Calculated properties

[r2SCAN+rVV10] MFM capacitor at V = 0 (film: Pca21 ZrO2 (001), both electrodes: Pt (110)), 8 cation planes thick, fcc Pt strained to fit the film, abrupt single-domain model, polarization counted from cubic fluorite, polarized from bottom to top, with one O moved from the film's outermost layer into the electrode at the bottom interface, one per 80 Å², neutral cell, planes counted from the interface that the polarization points away from (remark: not checked against measurements; the electrode is strained by up to 5.3%; an electrode reconstructed; the defect may be spread over several sites): defect-induced band-edge shift in cation plane 1 (referenced to EF) = -0.02 eV, defect-induced band-edge shift in cation plane 2 (referenced to EF) = -0.05 eV, defect-induced band-edge shift in cation plane 3 (referenced to EF) = -0.05 eV, defect-induced band-edge shift in cation plane 4 (referenced to EF) = -0.04 eV, defect-induced band-edge shift in cation plane 5 (referenced to EF) = -0.04 eV, defect-induced band-edge shift in cation plane 6 (referenced to EF) = -0.03 eV
[r2SCAN+rVV10] α-cristobalite SiO2(101) with 4.9 single silanols per nm², band of the Hf-O stretch of OH bonded to Hf (one mode per cell) at the reacting site before the step Hf-O-H* + Zr(NMe2)4 → Hf-O-Zr(NMe2)3* + HNMe2 (earlier: HfCl4 binds at O-H and loses Cl as HCl, then H2O replaces the grafted group's Cl with OH, releasing HCl (three times)), 1.6 nm² cell: mean bond length ⟨r⟩ of the stretching bonds = 1.917 angstrom, Cartesian interatomic force constant along the bond = 25.1 eV/Å²
[DD-RSH-CAM] cubic ceria, substitutional potassium on the cerium site (remark: r2SCAN misplaces the host's 4f levels): (+/-) charge transition level above the VBM = 1.82 eV, (+/-) charge transition level below the CBM = 3.31 eV, (-/3-) charge transition level above the VBM = 1.93 eV, (-/3-) charge transition level below the CBM = 3.21 eV
[ωB97M-V//ωB97X-D3(BJ)] the product complex of the gas-phase abstraction TiI4 + GeH3 → TiI3 + GeH3I, doublet (remark: not checked against measurements): H(298 K) − ΣH(free reactants, 298 K) = -143.2 kJ/mol
[r2SCAN+rVV10] GaN(10-10) terminated by Ga–NH2 and N–H groups (one per surface Ga and N, respectively), reaction N-H* + SiH3(NiPr2) → N-SiH3* + HNiPr2 (first ligand exchange), 0.99 nm² surface cell (remark: this method missed its lab check on barriers; a higher saddle may lie on the way): activation energy Ea measured from the adsorbed state = 0.97 eV, relative energy of the TS (separated reactants = 0) = 0.34 eV, ΔE‡_rev (adsorbed products → TS) = 0.81 eV, overall energy barrier including desorption (largest rise from any state to a subsequent one) = 0.97 eV
[RPBE on rescaled r2SCAN geometries] orthorhombic zirconium disilicide (ZrSi2) (space group Cmcm), helium at an interstitial site, p(He) = 1 bar, compound formation neglected (remark: not checked against measurements): log10 of the helium solubility (atoms per host atom) at 100 °C = -50.2, log10 of the helium solubility (atoms per host atom) at 400 °C = -31.0, log10 of the helium solubility (atoms per host atom) at 800 °C = -22.0
[RPBE on r2SCAN geometries] NbAl3 (space group I4/mmm), V on Al's site, the lowest of the inequivalent sites (remark: not checked against measurements): V impurity formation energy, referenced to bulk V and bulk Al = 1.25 eV
[RPBE on r2SCAN geometries] cubic molybdenum (Mo) (space group Im-3m), substitutional iridium dopant (remark: not checked against measurements): E_sol(Ir) vs. bulk Ir = 0.32 eV
[PBEsol on r2SCAN geometries] aminated monoclinic HfO2(001), with 3.8 bridging NH2 and 3.8 bridging OH per nm², after adding 3.8 HF per nm², one impact of a neutral 50 eV Ar atom, incident at 0° to the surface normal, trajectory 0.12 Å from F (height 0.3 Å above the top) and 1.94 Å from Hf (depth 0.8 Å below the top), 0 K slab, snapshot at peak projectile force (remark: not checked against measurements; one trajectory, not a mean): PE vs. resting slab + distant projectile = 17.09 eV
[r2SCAN+rVV10] clean GaAs(110), reaction CCl4(g) → CCl3* + Cl* (dissociative adsorption; CCl3 goes to the As atom and Cl to the Ga atom) at two top atoms that face each other across a trough (bare Ga and bare As), 1.35 nm² cell: ΔZPE_ads before reaction = 0.01 eV, ΔZPE of reaction (separated reactants → product) = 0.01 eV
[r2SCAN+rVV10] layered hexagonal AlN co-doped with 8.33 cat% Zn and 8.33 cat% Hf, held flat, in-plane cell vectors of the wurtzite phase's (0001) plane scaled by -2% biaxial strain, one special quasi-random Al40Zn4Hf4N48 cell: mean Al charge state from Bader partitioning, positive for electron loss = 2.52 e, mean Zn charge state from Bader partitioning, positive for electron loss = 1.10 e, mean Hf charge state from Bader partitioning, positive for electron loss = 2.32 e, mean N charge state from Bader partitioning, positive for electron loss = -2.39 e
[DFT (r2SCAN)] CrSi2 (space group P6222), C40 structure, in shear on (11-21) along [1-100], other stresses relaxed: relative volume change at 1.4% shear strain = 0.0 %, relative volume change at 3.5% shear strain = 0.1 %, relative volume change at 7% shear strain = 0.4 %, relative volume change at 10.5% shear strain = 1.0 %, relative volume change at 14% shear strain = 1.7 %, relative volume change at 17.5% shear strain = 2.7 %
[rev-vdW-DF2//r2SCAN+rVV10] clean anatase TiO2(001), etch step CH3F(g) → CH3 (on 1 O) + F (on 1 Ti), with the surface's Ti-O parted (CH3F breaking its C-F bond), surface unit cell of 1.28 nm² (remark: not checked against measurements; the surface is metastable, as it has a lower form): ΔE_ads before reaction (negative if bound) = -0.55 eV, reaction energy from the separated reactants to the product = -2.34 eV
[r2SCAN on HSE06 geometries] A-type lanthanum oxide, lanthanum vacancy paired with substitutional hafnium on the lanthanum site, charge -3, spin 1/2, about C1 symmetry, nucleus: O with 4 La at 2.32 to 2.45 Å, 4.65 Å from the atom with the most spin (remark: not fully relaxed; probably depends on the cell's size): ¹⁷O nuclear quadrupole coupling e²Qq/h = 0.95 MHz, spin density integrated over the atom's Voronoi cell = 0.072 electrons
[r2SCAN+rVV10] Si(100)-(2×1), with one Cl on each dimer atom, etch step (*Ge)(*Si)(*SiCl)SiCl + Cl(g) → (*Si)(*SiCl)SiCl2 + *Ge• (Cl• breaking the Si-Ge back bond, from the Si side; Ge in place of one of the site's Si neighbours), 1.18 nm² cell (remark: other bonds change too; without the halogen atom's spin-orbit coupling): ΔZPE of reaction (separated reactants → product) = 0.03 eV
[r2SCAN+rVV10] amorphous organosilica (SiCOH) with a quarter of its siloxane linkages replaced by Si-CH2-Si (represented by Si32C16O48H32), reaction Si-C + CH3OH → Si-OCH3 + H-C of one molecule with one Si-C bond, at one 1.84 Å bond picked for a low product, with the attacked Si bonded to 3 O and 1 C, and the leaving C to 2 H and 2 Si at angles of 106°, 111° and 117° to the bond, with the molecule beside it, before it reacts (remark: the glass is a bond-switching model): leaving-group distance d(Si–C_lg) at the attacked Si = 1.84 angstrom, internuclear distance r between the attacked silicon and the oxygen of the attacking molecule = 3.68 angstrom, distance between the attacking molecule's oxygen and the transferring hydrogen = 0.97 angstrom, r(leaving C···transferred H) = 3.70 angstrom